Q: What does r2SCAN+SOC give for a Cu_Mg center in Mg-Zr-Pt-Pd compound MgZrPtPd in F4̄3m (substituted fraction x = 1/8)?
A: The near-Fermi-level density of states (DOS, window half-width ≈ 0.4 eV) is 0.554 states/eV per atom.

Q: What does PBEsol give for a V_Bi× center (site 2 of 4) in Ca-Ag-Bi compound Ca₄Ag₃Bi₈ in P4̄m2 (calculated in a cell of 30 atoms)?
A: The near-Fermi-level density of states (DOS, window half-width ≈ 0.4 eV) is 0.471 states/eV per atom.

Q: What does optB88-vdW give for the Ca-Ag-Ga-Sn compound Ca₂AgGa₆Sn in P4̄m2?
A: The near-Fermi-level density of states (DOS, window half-width ≈ 0.4 eV) is 0.257 states/eV per atom.

Task: estimate the PBEsol result for an Al_As center in manganese arsenide Mn₃As in P2₁/m (substituted fraction x = 1/8) (remark: doubtful: it relaxed to a cell whose proportions differ from the given one's by over 8%).
Answer: near-Fermi-level density of states (DOS, window half-width ≈ 0.4 eV) 0.772 states/eV per atom, near-EF spin polarization -2.41 %, total magnetic moment per cell 0.966 μB and max. atomic spin moment ms 3.050 μB

Q: What does r2SCAN give for a Mn_Co center (site 1 of 7) in Ru-Rh-Co compound Ru₃Rh₄Co₇ in P3m1 (doped with 4.76% manganese)?
A: The near-Fermi-level density of states (DOS, window half-width ≈ 0.4 eV) is 1.023 states/eV per atom, the near-EF spin polarization is -20.08 %, the total magnetic moment per cell is 40.22 μB and the max. atomic spin moment ms is 3.378 μB.

Q: What does PBEsol give for a Si_Ge center in palladium indium germanide Pd₇InGe₂ in Fmmm (substituted fraction x = 1/6)?
A: The near-Fermi-level density of states (DOS, window half-width ≈ 0.4 eV) is 0.299 states/eV per atom.

Task: estimate the HSEsol result for a Ta_Nb center in Cs₂F₅NbORb in I4mm (substituted fraction x = 1/4) (remark: doubtful: a missing or small moment may come from starting with too little spin, or none).
Answer: near-Fermi-level density of states (DOS, window half-width ≈ 0.4 eV) 0.274 states/eV per atom

Task: estimate the MS0 result for the yttrium ruthenium phosphide YRu₆P₄ in P6̄m2.
Answer: near-Fermi-level density of states (DOS, window half-width ≈ 0.4 eV) 0.406 states/eV per atom

Task: estimate the LDA result for La₄PS₂Se in I4̄m2.
Answer: near-Fermi-level density of states (DOS, window half-width ≈ 0.4 eV) 0.428 states/eV per atom

Task: estimate the optB86b-vdW result for a Mo_Fe center in L12 FePd₃ in Pm3̄m (substituted fraction x = 1/8).
Answer: near-Fermi-level density of states (DOS, window half-width ≈ 0.4 eV) 1.106 states/eV per atom, near-EF spin polarization -45.40 % and max. atomic spin moment ms 3.303 μB

Task: estimate the LDA result for a Pt_Cu center (next to 10 Cu, 3 Ni and 1 Y) in Y-Ni-Cu compound YNi₃Cu₉ in P1̄ (substituted fraction x = 1/18).
Answer: near-Fermi-level density of states (DOS, window half-width ≈ 0.4 eV) 0.538 states/eV per atom

Q: What does HSE06 give for the Nb-Co-Rh compound Nb₆CoRh in Pm3̄?
A: The near-Fermi-level density of states (DOS, window half-width ≈ 0.4 eV) is 0.572 states/eV per atom, the modulus of rigidity (Hill average) is 97.88 GPa, the polycrystalline Young's modulus (Hill) is 255.7 GPa, the elastic stiffness coefficient c11 is 427.4 GPa, the elastic stiffness coefficient c12 is 115.7 GPa and the elastic stiffness coefficient c44 is 71.03 GPa.

Task: estimate the LAK result for Mo substituting for Mg (11-fold site) in Mg9Si5 in P63/m (1 in 18).
Answer: near-Fermi-level density of states (DOS, window half-width ≈ 0.4 eV) 0.226 states/eV per atom

Task: estimate the PBEsol result for an Ag_Cu center in ytterbium copper lead selenide YbCuPbSe₃ in Cmcm (substituted fraction x = 1/6).
Answer: near-Fermi-level density of states (DOS, window half-width ≈ 0.4 eV) 2.270 states/eV per atom

Q: What does GAM give for an In_Si center in SeSiTh in I4/mmm (substituted fraction x = 1/10) (remark: doubtful)?
A: The near-Fermi-level density of states (DOS, window half-width ≈ 0.4 eV) is 0.313 states/eV per atom.

Task: estimate the r2SCAN result for a Ga_Si center (site 2 of 5) in tin silicide SnSi₅ in Cmc2₁ (substituted fraction x = 1/30).
Answer: near-Fermi-level density of states (DOS, window half-width ≈ 0.4 eV) 0.072 states/eV per atom

Q: What does PBEsol give for a P_B center in AlB2-type scandium diboride in P6/mmm (substituted fraction x = 1/16)?
A: The near-Fermi-level density of states (DOS, window half-width ≈ 0.4 eV) is 0.282 states/eV per atom.

Task: estimate the HSE06 result for Rh substituting for Co in ScCoSn4 in Fmmm (1 in 4).
Answer: near-Fermi-level density of states (DOS, window half-width ≈ 0.4 eV) 0.358 states/eV per atom

Q: What does rev-vdW-DF2 give for a neutral Sc interstitial in Sc6As3PS2 in C2/m (36-atom cell)?
A: The near-Fermi-level density of states (DOS, window half-width ≈ 0.4 eV) is 0.435 states/eV per atom.

Task: estimate the r2SCAN result for a V_Co× center (next to 12 Ni) in Co-Ni compound Co₃Ni₇ in C2/m (calculated in a cell of 30 atoms).
Answer: near-Fermi-level density of states (DOS, window half-width ≈ 0.4 eV) 0.972 states/eV per atom, near-EF spin polarization -70.61 %, total magnetic moment per cell 30.49 μB and max. atomic spin moment ms 2.067 μB

Q: What does PBEsol give for the nickel indium bismuth antimonide Ni₄In₆BiSb in Amm2?
A: The near-Fermi-level density of states (DOS, window half-width ≈ 0.4 eV) is 0.478 states/eV per atom, the maximum zone-centre vibrational frequency of the computational cell is 197.6 cm-1 and the mixing energy relative to Ni₂In₃Bi and Ni₂In₃Sb in the Fmm2 structure is -1.510 meV atom⁻¹.

Task: estimate the HSE06 result for a V_Cu× center in Ni-Cu-Zn-Al compound NiCuZnAl in P4mm (calculated in a cell of 32 atoms).
Answer: near-Fermi-level density of states (DOS, window half-width ≈ 0.4 eV) 0.264 states/eV per atom

Task: estimate the HSE06+D3(BJ) result for Sb substituting for S (site 1 of 3) in Pt3TeS3Se2 in P3m1 (1 in 12).
Answer: near-Fermi-level density of states (DOS, window half-width ≈ 0.4 eV) 0.135 states/eV per atom

Q: What does r2SCAN+SOC give for the Ta-W compound Ta₂W₃ in Fmmm?
A: The near-Fermi-level density of states (DOS, window half-width ≈ 0.4 eV) is 0.564 states/eV per atom.

Task: estimate the r2SCAN result for a Ti_W center (site 1 of 4) in CN₅Ta₂W₄ in P3m1 (doped with 6.25% titanium).
Answer: near-Fermi-level density of states (DOS, window half-width ≈ 0.4 eV) 0.312 states/eV per atom

Task: estimate the r2SCAN+D3(BJ) result for ordered Nb₃Se₁.₅S₀.₅ in Amm2.
Answer: near-Fermi-level density of states (DOS, window half-width ≈ 0.4 eV) 0.505 states/eV per atom and mixing energy relative to Nb₃Se₂ and Nb₃S₂ in the I4/mmm structure 4.125 meV atom⁻¹

Q: What does HSE06 give for L12-ordered Fe₃Pt (remark: doubtful: the run may have ended in a false, metastable or unconverged electronic or spin state)?
A: The near-Fermi-level density of states (DOS, window half-width ≈ 0.4 eV) is 0.637 states/eV per atom, the near-EF spin polarization is -71.74 % and the max. atomic spin moment ms is 3.314 μB.
Measurements on it find an ordered moment of 2.7 μB (ordered fcc, for Fe).

Q: What does HSE06 give for a N_O center in anti-CdI2-type dititanium monoxide (doped with 5.56% nitrogen)?
A: The near-Fermi-level density of states (DOS, window half-width ≈ 0.4 eV) is 0.249 states/eV per atom.

Task: estimate the AM05 result for Ta2Si in I4/mcm.
Answer: near-Fermi-level density of states (DOS, window half-width ≈ 0.4 eV) 0.589 states/eV per atom

Task: estimate the SG4 result for a Mo_Ru× center (next to 3 Mo, 8 Ru and 1 W) in ordered W₀.₅Mo₀.₅Ru₃ in P3̄m1 (calculated in a cell of 48 atoms).
Answer: near-Fermi-level density of states (DOS, window half-width ≈ 0.4 eV) 0.976 states/eV per atom

Task: estimate the HISS result for the Ti-Co-Cu-Al compound Ti₂CoCu₃Al₂ in Pm.
Answer: near-Fermi-level density of states (DOS, window half-width ≈ 0.4 eV) 0.397 states/eV per atom

Q: What does PBEsol give for a Ni_Cu center in Mn-Pd-Cu compound Mn₂Pd₅Cu in I4/mmm (substituted fraction x = 1/4)?
A: The near-Fermi-level density of states (DOS, window half-width ≈ 0.4 eV) is 0.878 states/eV per atom, the near-EF spin polarization is 12.60 %, the total magnetic moment per cell is 35.52 μB and the max. atomic spin moment ms is 3.873 μB.